First-principles data

r²SCAN run on Co3Al2Si in P4/mmm, Sn substituting for Al, 1 in 8 finished: lattice constant a = 2.822 Å, lattice constant c = 8.565 Å, mean distance from the doped site to its 14 nearest neighbours = 2.675 Å, change in volume per atom = 3.066 %
r²SCAN run on Al3Ag5 in P-4m2, No. 115, gallium at the aluminum position (next to 8 Ag and 4 Al), 1 in 12 finished: lattice constant a = 3.984 Å, lattice constant c = 8.262 Å, mean distance from the doped site to its 12 nearest neighbours = 2.856 Å, change in volume per atom = 0.188 %
r²SCAN run on V2W4CN5 in P3m1 finished: lattice constant a = 2.834 Å, lattice constant c = 16.76 Å
r²SCAN run on RuMg2H4 in Cmcm, No. 63, lithium at the magnesium position, 1 in 16 finished: lattice constant a = 6.989 Å, lattice constant b = 8.380 Å, lattice constant c = 4.753 Å, mean distance from the doped site to its 8 nearest neighbours = 2.268 Å, change in volume per atom = -0.311 %
r²SCAN run on CuPt3 in P4/mmm, No. 123 finished: lattice constant a = 2.738 Å, lattice constant c = 7.677 Å, density = 18.71 g/cm³, mean distance to the nearest neighbour = 2.669 Å, shortest distance between two atoms = 2.646 Å
r²SCAN run on Cu5Rh in R32, No. 155 finished: lattice constant a = 4.434 Å, lattice constant c = 12.65 Å, density = 9.731 g/cm³, mean distance to the nearest neighbour = 2.552 Å, shortest distance between two atoms = 2.544 Å
r²SCAN run on rock-salt ZrC in Fm-3m, Sb substituting for Zr, 1 in 16 finished: lattice constant a = 4.712 Å, mean distance from the doped site to its 6 nearest neighbours = 2.360 Å, change in volume per atom = 0.059 %
GGA-PBEsol run on Al4RhMg2Ge2 in C2/m, No. 12, tin at the aluminum position, 1 in 16 finished: lattice constant a = 5.780 Å, lattice constant b = 5.776 Å, lattice constant c = 10.17 Å, mean distance from the doped site to its 11 nearest neighbours = 2.897 Å, change in volume per atom = 1.791 %